Computed values

crystal & system & functional & remark & result \\
\hline
thermal ALD of CuAl2 on Al/Cu-terminated θ-CuAl2(101) from Cu(hfac)(cod), then Al(C2H5)3 & doses: 10 Pa for 2 s then 100 Pa for 10 s, with 5 s purges, cod: 1,5-cyclooctadiene, hfac: hexafluoroacetylacetonate & a mean-field microkinetic model on r²SCAN+rVV10//rev-vdW-DF2 (worse than guessing on published processes) & this model missed its lab check; the precursor already loosens a ligand as it lands; the model has no sink for the precursor's carbon, so any that stays limits growth; saturation is unsure, as dense layers rebuild the surface; no growth of CuAl2, with solid AlF3 favoured; that may be false, as this functional puts deposition too far uphill & net Al deposition per ALD cycle at 100 °C 0.00 atoms/nm²; net Cu deposition per ALD cycle at 100 °C 0.00 atoms/nm² \\
thermal ALD of Ni2Al3 on Al-terminated Ni2Al3(10-11) from NiCl2, then Al(CH3)3, then H2 & doses: 10 Pa for 2 s then 100 Pa for 10 s then 100 Pa for 10 s, with 5 s purges & a mean-field microkinetic model on r²SCAN+rVV10//rev-vdW-DF2 (worse than guessing on published processes) & this model missed its lab check; growth may be false or begin too cold, as the functionals may put it too far downhill; growth from the precursor alone may be false; no growth of Ni2Al3, with solid C favoured & net Al deposition per ALD cycle at 100 °C 0.00 atoms/nm²; net Ni deposition per ALD cycle at 100 °C 0.0079 atoms/nm² \\